First-principles data

aqueous Si-Ge scission with HF as the etching species (Si(GeH₃)(OH)₂-GeH₃ cluster for SiGe), with 4 extra explicit water molecules and 1 M etchant, via an associative route by ωB97M-V/C-PCM//B3LYP-D4 (remark: this method missed its lab check; ωB97M-V's barriers for Ge and SiGe are far above those from measured etch rates) → Gibbs energy barrier at 25 °C (largest rise from the reactants or any minimum reached first) 62.4 kJ/mol, log10 of the Eyring rate per bond in s⁻¹ (25 °C, 1 mol/L of etchant) 1.9
Ti–N bond scission in TiF₃-NH₂ (oxidized Ti nitride surface cluster) by aqueous H₂O₂ with retention of the O–O bond, plus 3 explicit H2O, etchant conc. 1 M, route beginning with attachment of the incoming group to the metal by ωB97M-V/SMD//B3LYP-D4 (remark: this method missed its lab check; the metal has fewer neighbors than in many solids, so may react far more easily than its film; the metal may hold too few waters; ωB97M-V's barriers on metals are below measured ones) → Gibbs energy barrier at 25 °C (largest rise from the reactants or any minimum reached first) 44.3 kJ/mol, log10 of the Eyring rate per bond in s⁻¹ (25 °C, 1 mol/L of etchant) 5.0
the aqueous cleavage of the Si-Si bond of Si(OH)3-Si(SiH3)2GeH3 (a cluster model of SiGe) by water, 3 further explicit waters, in pure water, associative path by LC-ωPBE-D3(BJ)/SMD//B3LYP-D4 (remark: this method missed its lab check) → Gibbs energy barrier at 25 °C (largest rise from the reactants or any minimum reached first) 86.9 kJ/mol, log10 of the Eyring rate per bond in s⁻¹ (25 °C, in pure water) -2.4
the aqueous oxidation of the Si-Si bond of SiH(OH)-Si on an edge of a ten-atom cage cut from silicon and capped with H, as on a (100) face (a cluster model of silicon) by H2SO5, 3 further explicit waters, etchant at 1 mol/L, its parts already together, an alternative to the lowest path found, one-step oxidation by PBE0-D3(BJ)/SMD//B3LYP-D4 (remark: this method missed its lab check) → Gibbs energy barrier at 25 °C (largest rise from the reactants or any minimum reached first) 95.8 kJ/mol
aqueous-phase scission of the Si-C linkage by HF₂⁻ in the Si(OH)₃-CH₃ cluster representing an organosilicate low-κ dielectric, with 4 extra explicit water molecules and 1 M etchant, via an associative route by PBE0-D3(BJ)/SMD//B3LYP-D4 (remark: this method missed its lab check) → Gibbs energy barrier at 25 °C (largest rise from the reactants or any minimum reached first) 154.6 kJ/mol, log10 of the Eyring rate per bond in s⁻¹ (25 °C, 1 mol/L of etchant) -14.3
splitting of YF₂(H₂O)-OY(OH)₂(H₂O) (Y₂O₃ model cluster) at the Y–O bond by H₂O₂ (its O–O bond remaining unbroken) under aqueous conditions, microsolvated by 3 additional H2O, etchant at 1 M, associative route (new group binds the metal first), not the lowest identified by r²SCAN-D4/SMD//B3LYP-D4 (remark: this method missed its lab check; the metal has fewer neighbors than in many solids, so may react far more easily than its film; the metal may hold too few waters; ωB97M-V's barriers on metals are below measured ones; forms with a further bridge, which can be much lower, were left out) → Gibbs energy barrier at 25 °C (largest rise from the reactants or any minimum reached first) 39.8 kJ/mol
aqueous Al-O scission with HCl as the etching species (Al(OH)F(H₂O)-OAl(OH)₂(H₂O) cluster for Al₂O₃), extra explicit H2O: 3, etchant: 1 mol/L, preassociated, pathway: metal binds incoming ligand first by r²SCAN-D4/SMD//B3LYP-D4 (remark: this method missed its lab check; the metal has fewer neighbors than in many solids, so may react far more easily than its film; the metal may hold too few waters; ωB97M-V's barriers on metals are below measured ones; forms with a further bridge, which can be much lower, were left out) → Gibbs energy barrier at 25 °C (largest rise from the reactants or any minimum reached first) 66.4 kJ/mol, log10 of the Eyring rate per bond in s⁻¹ (25 °C, 1 mol/L of preassociated etchant) 1.2
Sc silicate Sc-O scission by H₂O₂(aq) (cluster model Sc(OH)₂(H₂O)-OSi(OH)₃, no O-O scission), microsolvated by 3 additional H2O, etchant at 1 M, associative route (new group binds the metal first), not the lowest identified by ωB97M-V/C-PCM//B3LYP-D4 (remark: this method missed its lab check; rough, as a constrained structure stands in for a saddle; the metal has fewer neighbors than in many solids, so may react far more easily than its film; the metal may hold too few waters; ωB97M-V's barriers on metals are below measured ones; forms with a further bridge, which can be much lower, were left out) → Gibbs energy barrier at 25 °C (largest rise from the reactants or any minimum reached first) 61.8 kJ/mol